Calculated properties

formula	case	functional	remark	electronic energy of the quartet relative to the doublet [eV]
gaseous Cr(CO)4(SMe2)⁺	doublet, cation of: tetracarbonyl(dimethyl sulfide)chromium	r2SCAN-D4//ωB97X-D3(BJ)	a ground state's spin is unsure	0.27